Computed values

formula & space group & case & theory & remark & result \\
\hline
A-lanthanum(III) oxide & - & Ge_La defect, charge 0, spin 1/2, about C3v symmetry, nucleus: Ge with 4 O at 1.89 to 1.93 Å, part of the defect and with the most spin & hybrid DFT (HSE06) & this charge is never the stable one & CQ(⁷³Ge) 23.1 MHz; asymmetry of the EFG tensor 0.00; atomic spin population (Voronoi partitioning) 0.436 electrons; atomic s spin population ρs (PAW sphere) 0.196 electrons; Np↑ − Np↓ in the atom's PAW sphere 0.084 electrons; Nd↑ − Nd↓ in the atom's PAW sphere 0.009 electrons \\
quartz-type germanium oxide & - & S_O defect, charge +1, spin 1/2, about C1 symmetry, nucleus: Ge with 3 O at 1.72 Å and 1 S at 2.26 Å, 2.26 Å from the atom with the most spin, mean of 2 alike & DD-PBE0 on HSE06 geometries & a lower, rearranged state exists & CQ(⁷³Ge) -52.3 MHz; atomic spin population (Voronoi partitioning) -0.003 electrons \\
rock-salt magnesia & - & Ge_Mg defect, charge +1, spin 1/2, about Oh symmetry, nucleus: Ge with 6 O at 2.07 to 2.11 Å, part of the defect and with the most spin & DD-PBE0 on HSE06 geometries & this charge is never the stable one & CQ(⁷³Ge) 0.00 MHz; atomic spin population (Voronoi partitioning) 0.361 electrons \\
wurtzite gallium(III) nitride & P63mc, #186 & nearest-neighbor Li_Ga–Ge_Ga pair, charge +1, spin 1, about C1 symmetry, nucleus: Ge with 4 N at 1.83 to 1.90 Å, part of the defect, 3.87 Å from the atom with the most spin & PBEsol on HSE06 geometries & - & CQ(⁷³Ge) 21.0 MHz; atomic spin population (Voronoi partitioning) 0.000 electrons \\
wurtzite AlN & P63mc & Ge on Al's site next to Hf on Al's site, charge +1, spin 1/2, about C1 symmetry, nucleus: Ge with 4 N at 1.91 to 1.94 Å, part of the defect and with the most spin & PBEsol on HSE06 geometries & this charge is never the stable one & CQ(⁷³Ge) 16.0 MHz; atomic spin population (Voronoi partitioning) 0.213 electrons \\
β-gallia & C2/m, #12 & nearest-neighbor O_i–Ge_Ga pair, charge 0, spin 1/2, on the Ga site with 4 O at a mean 1.84 Å, about C1 symmetry, nucleus: Ge with 5 O at 1.79 to 1.88 Å, part of the defect, 1.88 Å from the atom with the most spin & hybrid DFT (HSE06) & this charge is never the stable one & CQ(⁷³Ge) -23.3 MHz; asymmetry of the EFG tensor 0.24; atomic spin population (Voronoi partitioning) -0.002 electrons; atomic s spin population ρs (PAW sphere) -0.003 electrons; Np↑ − Np↓ in the atom's PAW sphere -0.003 electrons; Nd↑ − Nd↓ in the atom's PAW sphere 0.003 electrons \\